DFT results

Crystal  Space group  Case  Method  Remark  Result  experimental value
Cu5FeSe6  P3m1, no. 156  +3% biaxial strain parallel to (0001)  PET-OMat-S (machine-learned potential)  -  mean atomic volume 20.8 A^3/atom  -
W2TaSi6  Fmmm, no. 69  -  SevenNet-0 (machine-learned potential)  -  mean atomic volume 14.1 A^3/atom  -
Mg5ZnS6  P4/mmm, no. 123  -  r2SCAN  -  modulus of rigidity (Hill average) 56.62 GPa; modulus of elasticity (Hill average) 138.1 GPa; stiffness matrix element C11 159.6 GPa; stiffness matrix element C12 37.97 GPa; stiffness matrix element C13 48.13 GPa  -
Hf2WMo3N6  P3m1, no. 156  -1.6% [0001] uniaxial strain  r2SCAN  -  a-axis lattice constant 2.941 angstrom; c-axis lattice parameter 16.90 angstrom; density 11.97 g/cc; average nearest-neighbor distance ⟨dNN⟩ 2.197 angstrom; shortest W–neighbor distance in the first coordination shell 2.180 angstrom; distance from tungsten to the furthest atom in its first coordination sphere 2.205 angstrom  -
BiNbBr8  C2/m, no. 12  -  PBE+D3(BJ)  -  bulk modulus K 13 GPa  -
hcp palladium  P63/mmc, no. 194  -  PBEsol  -  lowest optical phonon frequency at Γ (imaginary shown as negative) 72.52 cm⁻¹  -
Ba3ZrTi2O9  Pmm2  -1% uniaxial strain along [001]  HSE06  -  calculated minimum direct band gap 3.986 eV  -
titanium orthosilicate (TiSiO4)  I41md, no. 109  -  SevenNet-0+D3(BJ) (machine-learned potential)  -  modulus of rigidity (Hill average) 132.1 GPa; modulus of elasticity (Hill average) 340.8 GPa; stiffness matrix element C11 509.2 GPa; stiffness matrix element C12 42.15 GPa; stiffness matrix element C13 202.8 GPa; stiffness matrix element C33 580.8 GPa  -
Zn2TaNb3Ge4Sb2  I4mm, no. 107  -  SevenNet-l3i5 (machine-learned potential)  -  bulk modulus K 135 GPa  -
NbWMoSi6  Fmm2, no. 42  -  revTPSS  doubtful: it includes the strain energy of another functional's geometry  formation energy from the elements -0.59 eV per atom  -
InGaO3  R-3, no. 148  -  PBE0@PBE  -  calculated band-gap energy 3.68 eV  InGaO3 (β-Ga2O3 type, C2/m): band gap 3.3 eV (approximate)
LiAg3  I4/mmm, no. 139  -  r2SCAN  -  calculated band-gap energy 0.00 eV  -
ordered Cd0.5Hg0.5Se  P3m1, no. 156  -  PBE+D3  -  lowest optical phonon frequency at Γ (imaginary shown as negative) 17.27 cm⁻¹  -
wurtzite indium arsenide  P63mc, no. 186  -2% biaxial strain parallel to (0001)  PBEsol  -  strain along the (0001) plane normal 1.169 %  -
La3Sn  Pm-3m, no. 221  -  WC  -  mean density of states in a window of roughly ±0.2 eV centred on EF 1.366 states/eV per atom; average Fermi velocity 3.100 10⁵ m/s  -
hcp K  P63/mmc  -  PBE  without LO-TO splitting  ω_max(Γ) 74 cm⁻¹  -
Sc3Al2N5  R-3m  -4.5% biaxial strain in the (0001) plane  PBE  -  mean atomic volume 9.5 A^3/atom  -
ordered Sc0.5In0.5N  P-4m2, no. 115  -  PBEsol  -  lowest optical phonon frequency at Γ (imaginary shown as negative) 160.3 cm⁻¹  -
AlB3N4  C2/m, no. 12  -  PBE+D3(BJ)  -  formation energy from the elements -0.93 eV per atom  -
GeSi11  P-4m2, no. 115  -  revPBE  -  mean atomic volume 21.0 A^3/atom  -
Pb4CGe3  Amm2, no. 38  -  PET-OMat-S (machine-learned potential)  without LO-TO splitting  ω_max(Γ) 393 cm⁻¹  -
NaLaZn2Cd2P4  Pm, no. 6  +3% [010] uniaxial strain, lateral dimensions fixed  PBEsol  -  E_strained − E_unstrained 6.800 meV/atom; axial stress under uniaxial loading (tensile positive) 3.635 GPa  -
MgCdHgS3  P3m1, no. 156  -  PET-OMAD-S (machine-learned potential)  -  lowest optical phonon frequency at Γ (imaginary shown as negative) 27.47 cm⁻¹  -
ScTeCl  -  sheet, -2% uniaxial strain along a shortest lattice vector  r2SCAN  -  direction-averaged hole mass mh (harmonic mean) 1.651 mₑ; E_strained − E_unstrained 0.936 meV/atom; uniaxial stress (tension positive) -0.290 N/m  -